Computed values

Q: What does PBE give for rhombohedral YInAl2O6 [R32, #155] (remark: doubtful: it includes the strain energy of another functional's geometry)?
A: The ΔE_mix vs. R-3c YAlO3 and R-3c InAlO3 is 12.15 meV per atom.